Calculated properties

crystal & space group & case & theory & remark & result \\
\hline
AlPtTi & P6_3/mmc & -1.2% uniaxial strain along [11-20] & r2SCAN & - & lowest ω_opt(Γ) (< 0 if imaginary) 88.38 cm-1 \\
NiTiGe & Pnma & -1% uniaxial strain along [010] & PBEsol & without LO-TO splitting & highest Γ-point phonon frequency 321 cm-1 \\
AuLa2 & P-3m1 & on the lattice of La2Ir & SOGGA & doubtful & mean carrier speed at the Fermi energy 2.166 10⁵ m/s; intraband plasma frequency ω_p (E ∥ ab) 3.212 eV; product of resistivity and electron mean free path, averaged over directions 14.97 10⁻¹⁶ Ω m² \\
HgMg3S4 & P-43m & - & LMBJ & - & computed smallest direct gap 3.035 eV \\
TlScGeCl6 & P312 & - & r2SCAN & without LO-TO splitting & highest Γ-point phonon frequency 292 cm-1 \\
SnCdLi2Se2Te2 & C2 & - & TPSS & - & formation energy from the elements -0.71 eV atom⁻¹ \\
Ge3InGaTe6 & R3m & on the lattice of Ge3BiGaTe6 & HSE06 & - & DOS within ~0.4 eV of E_F 0.225 states/eV per atom \\
SnZnNiCo & F-43m & - & HSE12s & - & DOS within ~0.2 eV of E_F 0.212 states/eV per atom; spin polarisation near the Fermi level -5.61 %; max. atomic spin moment m_s 1.935 μ_B \\